At the ωB97M-V//ωB97X-D3(BJ) level, gaseous SbCl2(NHtBu) (name: (tert-butylamido)dichloroantimony) shows a Sb-centred 5p character of the orbital holding the additional electron in the structurally relaxed anion of 74 %, a N-centred 2p character of the orbital holding the additional electron in the structurally relaxed anion of 12 %, a Cl-centred 3p character of the orbital holding the additional electron in the structurally relaxed anion of 9 % and an rms radius of the added electron's orbital at the anion equilibrium geometry of 2.0 Å.